DFT results

When TiTaCN (space group P4/mmm) is calculated with PBEsol, the volume is 10.2 Å³ per atom.